HSE06-D3(BJ)//r2SCAN+rVV10 predicts that the etch step (*O)3SiF + FNO(g) → (*O)2SiF2 + *ONO (FNO breaking the Si-O back bond) on F/α-cristobalite SiO2(101) at a coverage of 4.9 nm⁻² (1.63 nm² cell) (remark: r2SCAN+rVV10 missed its lab check on barriers; a lower path may exist) has a forward barrier from the adsorbed state of 0.71 eV, an energy of the transition state with respect to the infinitely separated reactants of 0.53 eV, an E_a (reverse) of 0.09 eV and an overall E_a (max. rise from any state to a later state) of 0.71 eV.
r2SCAN+rVV10 gives the reaction SiH2Cl* → SiH2* + Cl* (decomposition of an adsorbed fragment; the group's Cl moves to a surface Si atom that is three or more bonds from its site, and its Si atom bonds to a surface Si atom that is bonded to its site) at two neighbouring rebonded atoms at a step's foot (Si-SiH2Cl and Si-Cl) on rebonded SB step model of otherwise clean Si(001)-(2 × 1) (4.73 nm² cell) (remark: this method missed its lab check on barriers; a bare dimer is flat rather than buckled in some state; its electronic state is in doubt; the steps were kept buckled, though a level form with spins is lower in some methods) an activation energy of 0.90 eV and an energy barrier of the reverse step of 1.49 eV.